DFT results

r2SCAN+rVV10 run on AlSb finished: density = 4.23 g/cm³, E_hull (compound itself excluded from the hull) = -238 meV atom⁻¹, cohesion energy = 3.51 eV/atom [measured: density = 4.26 g/cm³ (cubic, 298 K), cohesive energy = 160 kcal/mol, or 3.47 eV per atom]
r²SCAN run on PdCu5Zn6(12-34) surface in P-3m1 finished: surface formation energy = 1.44 J/m²
HSE run on Cu3Mg2TaO6 in C2/m finished: calculated energy band gap = 3.06 eV
Boltzmann equation in PET-MAD, on a structure that the potential relaxed and DFT didn't run on CuAu-I ordered InGaAs2, temperature: 300 finished: κC/(κP + κC) at 300 K (phonon BTE, ML potential) = 0.24 %, MLIP-BTE ratio of four-phonon to total scattering for heat-conducting modes at T = 300 K = 11.1 %, MLIP-BTE mean free path Λ50 at 50% thermal conductivity accumulation at 300 K = 193.5 nm, phonon thermal conductivity along a at 300 K from the BTE with MLIP force constants = 20.18 W m-1 K-1, BTE-calculated LTC along the b axis at 300 K using a machine-learning force field (MLFF) = 20.18 W m-1 K-1, c-axis phonon thermal conductivity κph at T = 300 K (Boltzmann transport equation, MLFF) = 17.99 W m-1 K-1 [measured: In0.5Ga0.5As (alloy, F-43m): thermal conductivity = 0.05 W/(cm K) (polycrystal, lattice part, minimum of the alloy series)]
HSE run on LaTa3O6 in P6322 finished: calculated smallest direct band-gap energy Eg,dir = 2.46 eV
r2SCAN+rVV10 run on Sr2PaP3 in Immm finished: static dielectric constant κ = 45.5
HSE run on Li2BiSbSe4 in Imma finished: calculated smallest direct band-gap energy Eg,dir = 1.92 eV
r²SCAN run on PtAu2O6 in Pnnm finished: net spin moment = 0.00 Bohr magnetons per atom
r²SCAN run on Mg2RuO4(310) surface in Fd-3m (remark: perhaps lowered by a distortion) finished: surface formation energy = 1.03 J/m²
HSE run on Li2YScGe2 in P-4m2, temperature: 300 finished: BTE-predicted c-direction phonon thermal conductivity κph at 300 K in HSE06 = 7.88 W m-1 K-1, HSE06 gain in phonon thermal conductivity at 300 K on removing isotope scattering = 3.8 %
r²SCAN run on Ag2Cr3Hf4Si3O24 in R32 finished: static dielectric constant κ = 10.2
r²SCAN run on BaAl2(CN2)4 in P21212 finished: mean atomic volume = 12.7 Å3/atom
r2SCAN+U run on Ho3Ni2TaO9 in P21/c (remark: 4f moments left out) finished: highest magnetic moment on any atom = 1.66 Bohr magnetons, net magnetization = 0.00 T, energy change from FM to the most stable non-FM ordering = -48 meV per magnetic atom
r²SCAN run on Ir2B in P42/mnm, (110) surface (remark: perhaps lowered by a distortion) finished: surface formation energy = 1.44 J/m²
r²SCAN run on Ir3Bi2SeS in R3m finished: modulus of elasticity in shear = 41 GPa, modulus of elasticity in tension = 107 GPa
r²SCAN run on Ga2Sn2GeO3N4 in P63/mmc finished: mean atomic volume = 11.5 Å3/atom